Crystal & System & Theory & F···Al separation in the additional bonding contact between the reactants [Å] & MBO of the extra F–Al bond between the two reactants & Total Hirshfeld charge of the reactant 1 fragment [e] & Total spin population on the atoms of the first reactant \\
\hline
product complex (PC) for the ligand exchange MoF5(g) + AlH(CH3)2(g) → MoHF4(g) + Al(CH3)2F(g) & doublet & ωB97X-V & 1.87 & 0.49 & -0.06 & 0.98 \\